Computed values

Q: What does DFT-r2SCAN give for a Zn atom (bonded to 4 O and 1 H; to 4 O without the defect; 1.79 Å from the defect) at interstitial H (charge -1; as H on metal; nearest metals Zn at 1.7 Å, Zn at 1.8 Å, In at 2.2 Å, Zn at 2.5 Å and In at 3.2 Å) in a-InGaZnO4 (remark: such values missed their lab check; a learned potential made the glass; usually not the lowest form at this charge)?
A: The ⁶⁷Zn NQCC (C_Q) is 11.9 MHz and the asymmetry η_Q of the quadrupole coupling tensor is 0.80.

Task: estimate the LAK on r2SCAN geometries result for a Zn atom (bonded to 4 O at 1.88 to 2.06 Å) in amorphous In-Ga-Zn-O (In:Ga:Zn = 1:3:2) (defect-free, quenched sample 2) (remark: such values missed their lab check; a learned potential made the glass).
Answer: ⁶⁷Zn NQCC (C_Q) -28.0 MHz

Q: What does HSE06 on r2SCAN geometries give for a Zn atom (bonded to 4 O; 3.48 Å from the defect) at an O vacancy (charge +2; the missing O was bonded to 1 In, 1 Ga and 1 Zn; nearest metals In at 2.8 Å, Zn at 2.9 Å, Ga at 3.1 Å, In at 3.3 Å and Ga at 3.5 Å) in amorphous In-Ga-Zn oxide (In:Ga:Zn = 2:3:1) (remark: such values missed their lab check; a learned potential made the glass; includes a lasting rearrangement of the glass)?
A: The ⁶⁷Zn NQCC (C_Q) is 21.0 MHz.

Q: What does DFT-r2SCAN give for a Zn atom (bonded to 5 O at 1.92 to 2.17 Å) in amorphous indium zinc oxide with an atomic In:Zn ratio of 1:3 (defect-free, quenched sample 3) (remark: such values missed their lab check; a learned potential made the glass)?
A: The ⁶⁷Zn NQCC (C_Q) is -10.8 MHz and the asymmetry η_Q of the quadrupole coupling tensor is 0.59.

Task: estimate the DFT-r2SCAN result for a Zn atom (bonded to 4 O; 2.56 Å from the defect) at interstitial H (charge -1; as a hydroxyl; nearest metals Zn at 2.4 Å, Zn at 2.5 Å, Zn at 2.6 Å, Ga at 2.6 Å and Zn at 3.0 Å) in amorphous In-Ga-Zn-O (In:Ga:Zn = 1:3:6) (remark: such values missed their lab check; a learned potential made the glass; metals trap two of the electrons, and in HSE06 such forms are almost never as stable as charge +1; includes a lasting rearrangement of the glass).
Answer: ⁶⁷Zn NQCC (C_Q) 22.6 MHz and asymmetry η_Q of the quadrupole coupling tensor 0.74

Task: estimate the LAK on r2SCAN geometries result for a Zn atom (bonded to 4 O; 3.15 Å from the defect) at an O vacancy (charge +2; the missing O was bonded to 2 In and 2 Zn; nearest metals Zn at 2.3 Å, In at 2.4 Å, Zn at 2.5 Å, In at 2.6 Å and Zn at 3.0 Å) in amorphous In-Ga-Zn-O (In:Ga:Zn = 5:1:6) (remark: such values missed their lab check; a learned potential made the glass).
Answer: ⁶⁷Zn NQCC (C_Q) 28.8 MHz

Q: What does DFT-r2SCAN give for a Zn atom (neighbours O at 1.94, 1.94 and 1.95 Å; H at 1.64 Å; nearest metal Zn at 2.97 Å; 1.64 Å from the defect) at interstitial H (charge -1; as H on metal; nearest metals Zn at 1.6 Å, Zn at 1.7 Å, Zn at 2.4 Å, Zn at 2.6 Å and Zn at 3.1 Å) in amorphous indium zinc oxide with an atomic In:Zn ratio of 1:5 (remark: such values missed their lab check; a learned potential made the glass; usually not the lowest form at this charge)?
A: The ⁶⁷Zn NQCC (C_Q) is -7.9 MHz and the asymmetry η_Q of the quadrupole coupling tensor is 0.35.

Task: estimate the HSE06 on r2SCAN geometries result for a Zn atom (bonded to 4 O; 3.83 Å from the defect) at an O vacancy (charge +2; the missing O was bonded to 1 In, 1 Ga and 1 Zn; nearest metals Zn at 2.2 Å, In at 2.2 Å, Ga at 2.3 Å, Zn at 3.3 Å and In at 3.4 Å) in amorphous In-Ga-Zn-O (In:Ga:Zn = 4:2:3) (remark: such values missed their lab check; a learned potential made the glass).
Answer: ⁶⁷Zn NQCC (C_Q) -18.8 MHz